Crystal	Space group	Case	Functional	Remark	Result
tetragonal SnCdNa$_{2}$S$_{4}$	I$\bar{4}$, tetragonal	Sr replacing Na (Sr$_{\mathrm{Na}}$) (site 2 of 2), 1 out of 8	GGA-PBEsol	-	energy of substitution -0.94 eV
SrAgCu	P-6m2	(11-20) surface, 13.4 Å film	WC	doubtful: it includes the strain energy of another functional's geometry	surface formation energy 0.84 J m-2
triclinic Ni$_{3}$Co$_{3}$Fe$_{2}$	P$\bar{1}$, triclinic	Ru replacing Fe (Ru$_{\mathrm{Fe}}$), 1 out of 8	GGA-PBEsol	-	energy of substitution 0.46 eV
tetragonal VGeSb	P4/nmm, tetragonal	(100) slab, 9.0 Å slab	DFT-LDA	-	density of states N(E) averaged over approximately E$_{F}$ ± 0.2 eV 0.714 states/eV per atom; electron spin polarization in an energy window around E$_{F}$ -0.53 %; maximum spin magnetic moment on a single atom 1.026 μ_B